Simulation summary

| Crystal | Case | Functional | Remark | Quadrupole coupling C_Q of ¹⁷O [MHz] |
|---|---|---|---|---|
| In-Zn-O in the amorphous phase (In:Zn at. ratio 2:1) | O atom (bonded to 4 In; 3.31 Å from the defect) at interstitial H (charge +1; as a hydroxyl; nearest metals Zn at 2.4 Å, In at 2.8 Å, In at 2.8 Å, In at 2.9 Å and In at 3.2 Å) | HSE06 on r2SCAN geometries | such values missed their lab check; a learned potential made the glass; the sign means little, as η is near 1 | -2.08 |